| Compound | Theory | Remark | Thermochemical threshold at 0 K [eV] |
|---|---|---|---|
| dissociative attachment process e + InHI → H + InI⁻ in the gas phase | ωB97M-V//ωB97X-D3(BJ) | not checked against measurements | 0.23 |